Within DFT-r2SCAN, Ga4Ni4Ca3 [I-43m] is found to have an average volume per atom of 17.9 A^3/atom.

Pd6ZnAs2 [C2/m] was studied in DFT-r2SCAN, where its average volume per atom equals 15.1 A^3/atom.

Within DFT-r2SCAN, GaCo8Y3 [R3m] is found to have an average volume per atom of 14.8 A^3/atom.

Mg3Cs2I8 [C2/m] was studied in r2SCAN+rVV10, where its average volume per atom equals 43.4 A^3/atom.

Cu4Pd15Mg [P4/mmm] was studied in DFT-r2SCAN, where its average volume per atom equals 14.3 A^3/atom.

Sn3CuPt4Ba2 [P-4m2] was studied in DFT-r2SCAN, where its average volume per atom equals 23.3 A^3/atom.

Pd3IrZr4 [Pm] was studied in DFT-r2SCAN, where its average volume per atom equals 18.9 A^3/atom.

Within r2SCAN+U, PuScRbBr6 [P-31c] is found to have an average volume per atom of 38.9 A^3/atom.

Sn3GaPt12 [P4/mmm] was studied in DFT-r2SCAN, where its average volume per atom equals 16.0 A^3/atom.

Within r2SCAN+rVV10, PuAcNa2Te4 [P2/m] is found to have an average volume per atom of 34.5 A^3/atom.

TiSrK2O4 [Pmn21] was studied in DFT-r2SCAN, where its average volume per atom equals 19.4 A^3/atom.

AuCu2Zr3 [P4mm] was studied in DFT-r2SCAN, where its average volume per atom equals 18.3 A^3/atom.